Simulation summary

InGaZnO4 in the amorphous phase, Zn atom (bonded to 5 O; 2.62 Å from the defect) at interstitial H (charge -1; as a hydroxyl; nearest metals Zn at 2.6 Å, Zn at 2.7 Å, In at 2.7 Å, Ga at 3.1 Å and Ga at 3.3 Å) | r2SCAN (remark: such values missed their lab check; a learned potential made the glass; metals trap two of the electrons, and in HSE06 such forms are almost never as stable as charge +1; includes a lasting rearrangement of the glass) | zinc-67 quadrupolar coupling C_Q 19.4 MHz | quadrupolar asymmetry 0.87